Simulation summary

Compound & Space group & System & Method & Remark & Calculated E_gap [eV] & measured \\
\hline
ScSe₂(001) surface & C2/m & slab thickness = 20.9 Å & HISS & - & 1.70 & - \\
CaBi(101̄0) surface & P6₃/mmc & slab thickness = 8.4 Å & HSE06 & doubtful & 0.25 & - \\
FeCo₅Ga₄(110) surface & P4/mmm & slab thickness = 4.0 Å & HSE06 & - & 0.00 & - \\
CdAs2 & P41212 & (001) surface, 20.6 Å film & LDA & - & 0.84 & bulk CdAs2 (I4122): band gap 1.0 eV (298 K) \\
NbTi₂C₃(101̄0) surface & P3̄m1 & slab thickness = 8.0 Å & HSE06 & - & 0.00 & - \\
Ba₄CaTe₅ & - & (112̄0)-oriented film, thickness ≈ 10 Å, indexed as {110} in the underlying cubic cell & HISS & - & 2.46 & - \\
V₃Au₂(110) surface & I4/mmm & slab thickness = 6.5 Å & PBEsol & - & 0.00 & - \\
ZnCdGe₂N₄ & Pc & - & HSE06 & - & 2.80 & - \\